MoHfSi(0 1 0) [Pnma, No. 62], 6.9 Å film
functional: DFT (PBEsol)
surface energy: 2.8 J/m2

FeRuZr2Se2 [R3m, No. 160]
functional: PET-OMat-S (machine-learned potential)
remark: without LO-TO splitting
highest zone-center phonon: 256 cm-1